Simulation summary

Ga3 Ge3 S2 Sb3 Se1 in P31m (-1% uniaxial strain along [11-20]) was studied in MACE-MPA-0+D3(BJ) (machine-learned potential) (remark: without LO-TO splitting), where its top optical phonon equals 245 cm⁻¹.